DFT results

Crystal, Space group, Case, Method, Remark, Result
Nb2FeB2, P4/mbm, -, HSE06, doubtful: it includes the strain energy of another functional's geometry, formation enthalpy -0.67 eV/atom
B6P5Sb, Cm, "Ge substituting for P (site 4 of 5), 1 in 10", LDA, doubtful: it includes the strain energy of another functional's geometry, substitutional energy 1.81 eV
Ni2PtCo3, I41/amd, -, PBEsol, -, calculated band gap 0.00 eV
orthorhombic perovskite GaYO3, -, "(100) face, 5.5 Å thin film", HISS, -, electron affinity χ 2.33 eV
Nb2Ta3Hf2C7, R-3m, "Si atom occupying a C lattice site (next to 3 Nb and 3 Ta), with 4.76% silicon", AM05, -, density of states within about 0.4 eV of the Fermi energy 0.312 states/eV per atom
CuCoCl3Br, P1, -, PBEsol, -, polycrystalline transverse sound velocity 1.253 km s⁻¹; Debye temperature from elastic constants 140.2 K
Cu7Si, Immm, -, HSE06, -, calculated band gap 0.00 eV
In2TeSe, R-3m, "(11-20) face, 4.2 Å thin film", r2SCAN, -, E_vac − EF 4.89 eV
V2Se3SN6Cl4, P1, -, rev-vdW-DF2, doubtful, electron effective mass m* 3.77 m_e
CoTi3Zr3Se2, P-62m, -, MACE-MPA-0 (machine-learned potential), -, stiffness matrix element C44 81.54 GPa; isotropic Poisson ratio (VRH) 0.320
β-PbO2, P42/mnm, "(100) face, 12.5 Å thin film", PBEsol, -, ionisation energy 7.67 eV
Ga4AlAs3Sb2, R3m, "(11-20) surface, 4.1 Å film", PBEsol, -, electron affinity χ 3.77 eV